{"compound": "aluminum nitride (AlN)", "space_group": "P63mc, no. 186", "system": "ordered Ga-for-Al substitution (1 per 4 Al sites), wurtzite, charge-neutral Al3GaN4 supercell, space group P3m1, Ga occupying entire (0001) planes, uniaxial tension along [0001], other stress components relaxed", "method": "RPBE", "true stress σ at a tensile strain of 1% [GPa]": 3.21, "true stress σ at a tensile strain of 2.5% [GPa]": 8.04, "true stress σ at a tensile strain of 5% [GPa]": 15.9, "true stress σ at a tensile strain of 7.5% [GPa]": 22.9, "true stress σ at a tensile strain of 10% [GPa]": 28.6, "true stress σ at a tensile strain of 12.5% [GPa]": 32.0}
{"compound": "RuAl", "space_group": "Pm-3m", "system": "under a constant hydrostatic tension of 2 GPa, in tension along [100], other stresses relaxed, stress and strain counted from the hydrostatic state", "method": "r2SCAN meta-GGA", "true stress σ at a tensile strain of 1% [GPa]": 2.30, "true stress σ at a tensile strain of 2.5% [GPa]": 5.54, "true stress σ at a tensile strain of 5% [GPa]": 10.5, "true stress σ at a tensile strain of 7.5% [GPa]": 14.9, "true stress σ at a tensile strain of 10% [GPa]": 18.7, "true stress σ at a tensile strain of 12.5% [GPa]": 22.1}
{"compound": "silicon (Si)", "space_group": "Fd-3m, no. 227", "system": "strained along the (100) plane normal, no lateral cell relaxation", "method": "DFT (PBEsol)", "true stress σ at a tensile strain of 18% [GPa]": 22.3, "true stress σ at a tensile strain of 21% [GPa]": 24.4, "true stress σ at a tensile strain of 24% [GPa]": 25.8, "true stress σ at a tensile strain of 27% [GPa]": 26.7, "true stress σ at a tensile strain of 30% [GPa]": 27.1, "true stress σ at a tensile strain of 33% [GPa]": 26.9}